Simulation summary

Rb₂TeS₂ (Pmmn, #59) was studied in hybrid DFT (HSE06), where its calculated direct band gap equals 1.94 eV.
GaLiB₂O₅ (P1, #1) was studied in DFT (r2SCAN), where its theoretical density equals 2.56 g cm⁻³, its energy above the convex hull of competing phases equals 118 meV/atom and its cohesive energy per atom equals 5.78 eV atom⁻¹.
Ba₂Ra₂SbI₅ (Immm, #71) was studied in r²SCAN+rVV10, where its formation energy from the elements equals -1.86 eV atom⁻¹.
P₂O₂F₄ (P1, #1) was studied in hybrid DFT (HSE06), where its calculated direct band gap equals 7.18 eV.
Within DFT (r2SCAN), BiAgEu (P6₃mc, #186) is found to have a maximum local magnetic moment of 6.90 μB, a saturation magnetic polarisation Js of 0.97 T, an absolute spin polarisation at the Fermi level of 100 % and an energy of the lowest non-ferromagnetic order relative to the ferromagnetic state of 6 meV per magnetic atom.
MgY₂S₃F₂ (I4/mmm, #139) was studied in DFT (r2SCAN), where its theoretical density equals 4.11 g cm⁻³, its energy above the convex hull of competing phases equals 64 meV/atom and its cohesive energy per atom equals 5.45 eV atom⁻¹.
SnHgNa₂Se₄ (I4̄, #82) was studied in hybrid DFT (HSE06), where its calculated direct band gap equals 1.98 eV, its theoretical density equals 4.53 g cm⁻³ and its energy above the convex hull of competing phases equals -4 meV/atom.
Th₆O₆Te₅Cl₂ (I4mm, #107) was studied in hybrid DFT (HSE06), where its calculated direct band gap equals 0.75 eV.
RbCr2OSe2 (P4/mmm) was studied in DFT (r2SCAN), where its theoretical density equals 4.93 g cm⁻³, its energy above the convex hull of competing phases equals 17 meV/atom, its cohesive energy per atom equals 3.99 eV atom⁻¹ and its total density of states (TDOS) at EF equals 0.44 per eV per atom.
LiMo3Se3 (P63/m) was studied in DFT (r2SCAN), where its theoretical density equals 6.20 g cm⁻³, its energy above the convex hull of competing phases equals 44 meV/atom and its cohesive energy per atom equals 4.41 eV atom⁻¹.
Within r²SCAN+rVV10 with independent particles and G0W0's gap, orthorhombic SrSnO3 (Pnma) (gap: G0W0, wavelength: 589, thickness: 500) is found to have a polarization anisotropy of the absorption onset of 0.08 eV, an optical absorption coefficient α at 589 nm of 0.00 per μm, an independent-particle electronic dielectric constant of 3.57 and an Abbe value of 42.3.
Within r²SCAN+U, CrAgF₃ (C2/c, #15) is found to have a calculated band gap of 0.55 eV.
Lu₅Na₂Rb₃O₁₀ (R3̄m, #166) was studied in DFT (r2SCAN), where its cell volume per atom equals 14.9 Å³/atom.
Within r²SCAN0, LiCsCl₂ (P4/nmm, #129) is found to have a magnetic moment of 0.00 Bohr magnetons per atom.
Within DFT (r2SCAN), CdIr₄CaB₄ (F222, #22) is found to have a magnetic moment of 0.00 Bohr magnetons per atom.
Within hybrid DFT (HSE06), Sn₄AuCs₅ (Cc, #9) is found to have a calculated direct band gap of 1.40 eV.